TeSe2 [C2], uniaxial strain ∥ [010]: -2% | r²SCAN+D3(BJ) | lowest optical-branch frequency at the BZ center (negative for an imaginary mode) 104.9 1/cm
RbScS2 [R-3m], at the lattice parameters of RbYS2 | DFT (LDA) | lowest optical-branch frequency at the BZ center (negative for an imaginary mode) 77.64 1/cm
B2 MnPd [Pm-3m], [110]–[001] shear strain: +3.6% | DFT-PBEsol (remark: not the ground state) | lowest optical-branch frequency at the BZ center (negative for an imaginary mode) 194.6 1/cm
Ag2BaGeCl6 [R3] | DFT-PBEsol | lowest optical-branch frequency at the BZ center (negative for an imaginary mode) 39.68 1/cm | ε∞ (isotropic average) 4.160 | isotropically averaged refractive index n(λ → ∞) 2.040 | birefringence Δn (ne − no) -0.032
TiPd7 [Fm-3m], (001)-plane biaxial strain: +1.5% | PET-OMat-S (machine-learned potential) | lowest optical-branch frequency at the BZ center (negative for an imaginary mode) 13.68 1/cm
MoPd3 [Pmmn] | SevenNet-0 (machine-learned potential) | lowest optical-branch frequency at the BZ center (negative for an imaginary mode) 76.21 1/cm
dicalcium stannide (Ca2Sn) [Fm-3m], at the lattice parameters of Ca2Ge | DFT-PBEsol | lowest optical-branch frequency at the BZ center (negative for an imaginary mode) 181.3 1/cm
ScCu2In3 [P6/mmm] | DFT-r2SCAN | lowest optical-branch frequency at the BZ center (negative for an imaginary mode) -58.78 1/cm
potassium aluminate (KAlO2) [Pna2_1] | HISS | lowest optical-branch frequency at the BZ center (negative for an imaginary mode) 68.13 1/cm
PdAuAgIn2 [P3m1], on the lattice of NiAuAgIn2 | DFT-r2SCAN | lowest optical-branch frequency at the BZ center (negative for an imaginary mode) 66.62 1/cm
Cd3MgS4 [Amm2] | DFT-r2SCAN | lowest optical-branch frequency at the BZ center (negative for an imaginary mode) 42.66 1/cm | direction-averaged lattice contribution to the thermal conductivity at room temperature 8.586 W/m-K | isotopically pure lattice thermal conductivity κ_pure at room temperature, averaged over x, y and z 8.848 W/m-K
BaSrCuO2Se [I4/mmm], +1.5% biaxial strain parallel to (001), zero out-of-plane strain | PET-MAD-S 1.6 (machine-learned potential) | lowest optical-branch frequency at the BZ center (negative for an imaginary mode) 76.90 1/cm